First-principles data

| formula | case | functional | remark | ΔE vs. bulk rutile (P42/mnm) + free H2O at 0 K [meV per cation] | relative energy of the corresponding bulk phase (bulk rutile, P42/mnm, taken as zero) [meV per cation] |
|---|---|---|---|---|---|
| I41/amd TiO2 (anatase) as a freestanding (112) slab 6 cation layers thick | with 3 H2O taken up on each face per 29 Å² cell | r²SCAN+rVV10 | not checked against measurements; these methods wrongly put other TiO2 phases below rutile | -207.2 | -4.3 |